Computed values

DD-PBE0 on HSE06 geometries gives a vacancy–Zr defect pair (V_Al–Zr_Al) in aluminum nitride (charge +1, spin 3/2, about Cs symmetry, nucleus: Al with 4 N at 1.87 to 1.88 Å, 1.87 Å from the atom with the most spin, mean of 2 alike) (remark: the ground state is unsure; the isotropic part lacks core polarization) a ²⁷Al isotropic hyperfine coupling constant of -9.56 MHz and a ²⁷Al anisotropic hyperfine constant b (A∥ = a + 2b) of 0.40 MHz.
DD-PBE0 on HSE06 geometries gives Mn on Al's site in α-Al2O3 (R-3c) (charge +1, spin 3/2, about C3 symmetry, nucleus: Al with 6 O at 1.85 to 1.96 Å, 3.28 Å from the atom with the most spin, mean of 3 alike) (remark: the isotropic part lacks core polarization) a ²⁷Al isotropic hyperfine coupling constant of 2.03 MHz and a ²⁷Al anisotropic hyperfine constant b (A∥ = a + 2b) of 0.71 MHz.